BaLa₅S₈ (I-4), neutral Ba on the La site (BaLa) (site 1 of 2), 28-atom cell, from the pure elements by DFT (PBEsol) -> formation energy 0.12 eV
V3Pd2 (I4/mmm), neutral O interstitial, 25-atom cell, from the pure elements by DFT (PBEsol) -> formation energy -0.36 eV
ScHf6N8 (Fm-3m), neutral O interstitial, 30-atom cell, from the pure elements by hybrid DFT (HSE06) (remark: doubtful: it includes the strain energy of another functional's geometry) -> formation energy 1.09 eV
TiIrPt₂ (P4/mmm), neutral Ti on the Pt site (TiPt), 32-atom cell, from the pure elements by hybrid DFT (HSE06) (remark: doubtful: it includes the strain energy of another functional's geometry) -> formation energy -0.64 eV
Mg₄Sc₅Au (P4/mmm), neutral Mg vacancy defect (VMg) (8-fold site), 40-atom cell, from the pure elements by DFT (r2SCAN) -> formation energy 2.00 eV
CsCu₄S₃ (P4/mmm), neutral Cu vacancy defect (VCu), 32-atom cell, from the pure elements by DFT (LDA) (remark: doubtful: it includes the strain energy of another functional's geometry) -> formation energy 0.45 eV
MgZn2S2Se (Cm), neutral S-on-Se antisite, 36-atom cell, from the pure elements by DFT (LDA) (remark: doubtful: it includes the strain energy of another functional's geometry) -> formation energy -0.43 eV
SnPtO4 (P2/m), neutral Sn vacancy, 24-atom cell, from the pure elements by BLYP (remark: doubtful: it includes the strain energy of another functional's geometry) -> formation energy 6.35 eV
Zr₂CuS₄ (I4₁/amd), neutral S vacancy defect (VS), 28-atom cell, from the pure elements by DFT (PBEsol) -> formation energy 4.14 eV
IrCoNiAl₃ (Amm2), neutral Co vacancy defect (VCo), 24-atom cell, from the pure elements by PET-OMat-S (machine-learned potential) -> formation energy 0.81 eV
In₈PAs₆Sb (Cm), neutral Sb on the As site (SbAs) (site 5 of 6), 32-atom cell, from the pure elements by PET-MAD-S 1.6 (machine-learned potential) -> formation energy 0.45 eV
YSc₇N₈ (Fm-3m), neutral Sc vacancy defect (VSc) (site 1 of 2), 32-atom cell, from the pure elements by PET-OMat-S (machine-learned potential) -> formation energy 8.83 eV
SrCaSn (P31m), neutral interstitial Sr (Srᵢ), 27-atom cell, from the pure elements by hybrid DFT (HSE06) (remark: doubtful: it includes the strain energy of another functional's geometry) -> formation energy 3.43 eV
SiGe (R3m), neutral Si vacancy defect (VSi) (site 5 of 8), 48-atom cell, Si-rich by hybrid DFT (HSE06) (remark: doubtful: it includes the strain energy of another functional's geometry) -> formation energy 3.38 eV
ZrAuZn₄ (P6/mmm), neutral Zr vacancy defect (VZr), 36-atom cell, from the pure elements by DFT (r2SCAN) -> formation energy 2.22 eV
LaCo₂BP (I4mm), neutral Co vacancy defect (VCo), 25-atom cell, from the pure elements by DFT (r2SCAN) -> formation energy 1.94 eV